| crystal | symmetry | case | measured | method | remark | result |
|---|---|---|---|---|---|---|
| Pt2SeS3 | - | sheet | - | PET-OMat-S (machine-learned potential) | - | highest zone-centre vibration of the computed cell 325.5 cm⁻¹ |
| ordered MgSe₀.₂₅Te₀.₇₅(010) | Cm | t_film = 9.0 Å | - | LDA | doubtful: it includes the strain energy of another functional's geometry | surface energy 0.42 J/m2 |
| ordered Mg₀.₅Zn₀.₅Cl₂ | C2/m | 2D form, number of layers: 4 | - | LDA | - | electron affinity 3.90 eV |
| B20 MnSi | P213 | - | formation enthalpy -60.7 kJ/mol (298 K) | PBEsol | doubtful: it includes the strain energy of another functional's geometry | formation energy -0.56 eV/atom |
| Y₃GaSc₆N₁₀ | Pm | - | - | HSEsol | doubtful: it includes the strain energy of another functional's geometry | energy of mixing from Y2Sc3N5 and Ga2Sc3N5 in the C2/m structure 20.37 meV/atom |
| MoAlB MAB phase(001) | Cmcm | t_film = 7.7 Å | - | PBEsol | - | work function 4.47 eV |
| TiSnSe₄ | P2/m | 2D form, number of layers: 2 | - | PBE | doubtful | density of states at the Fermi level 0.214 states/eV per atom |
| ordered Sn₀.₂₅Si₀.₂₅Ge₀.₅(11-20) | P3m1 | 6.2 Å slab, dangling bonds saturated with H | - | PBEsol | - | electron affinity 3.24 eV |
| TeSe | C2 | - | Se0.5Te0.5 (alloy, P3121): optical gap 0.75 eV (approximate, nominal composition, optical absorption) | HSEsol | - | theoretical widest gap near the Fermi level 1.036 eV; theoretical gap between filled and empty levels 1.036 eV |
| Bi₂Sb₂Se₃Te₃ | - | 2D form | - | PBEsol | - | mean in-plane Young's modulus of the sheet 56.23 N/m |
| W5Re2 | C2/m | - | - | PBE | - | density of states within about 0.2 eV of the Fermi level 0.727 states/eV per atom |
| LaYNb2O8 | C2 | H substituting for O (site 1 of 4), 12.5% H | - | revPBE | doubtful: the run may have ended in a false, metastable or unconverged electronic or spin state | net spin moment of the cell 0.001 μB; largest spin moment on one atom 0.000 μB |
| Pb₃Sn₂S₂Se₃ | Cm | substitutional antimony impurity at the lead site (site 1 of 3), site fraction 1/9 | - | PBE | doubtful: it includes the strain energy of another functional's geometry | substitution energy 1.27 eV |
| SrFeCO₂ | P4/mmm | - | - | PET-OMat-S (machine-learned potential) | - | bulk modulus 111 GPa |
| LiAlPI(11-20) | R3m | t_film = 4.2 Å | - | LDA | doubtful: the cells may differ in a second way, such as a distortion that only some of them made, so their differences needn't come from the stated change | surface energy -0.26 J/m2 |
| 1T-TaS2 | P-3m1 | - | TaS2 (phase not stated): formation enthalpy -354 kJ/mol, or -1.223 eV/atom (298.15 K) | PBE+D3(BJ) | - | formation energy -1.17 eV/atom |